Computed values

We ran r2SCAN on HfZrCN (P3m1) and found that its bulk modulus is 245 GPa.

We ran PBE on the mercury germanide Hg2Ge (#225) and found that its bulk modulus is 41 GPa.

We ran PBEsol on zinc-blende CdTe (#216) (+1.6% uniaxial strain along [110]) and found that its bulk modulus is 40 GPa. In experiments on unstrained CdTe (zincblende, F-43m), the bulk modulus is 42 GPa.

We ran PBEsol on HfSnS4 (I-4) and found that its bulk modulus is 11 GPa.

We ran PBEsol on D022 VNi3 (I4/mmm) and found that its bulk modulus is 241 GPa.

When ScNi2 (Fd-3m) is calculated with PBEsol, the bulk modulus is 158 GPa.

We ran PBEsol on half-Heusler YNiBi (#216) and found that its bulk modulus is 91 GPa.

When BN (#225) is calculated with PBEsol, the bulk modulus is 401 GPa. Measurements on BN (c-BN, F-43m) find a bulk modulus of 398.6 GPa.

When the tantalum hafnium carbide TaHf2C3 (#164) is calculated with PET-OMat-S (machine-learned potential), the bulk modulus is 255 GPa.

When the Ta-W compound TaW3 (#65) is calculated with EAM (force field), the bulk modulus is 277 GPa.

We ran WC on the La-Cu compound LaCu2 (#191) and found that its bulk modulus is 82 GPa.

We ran PBEsol on the tantalum niobium carbide TaNbC (#156) and found that its bulk modulus is 254 GPa.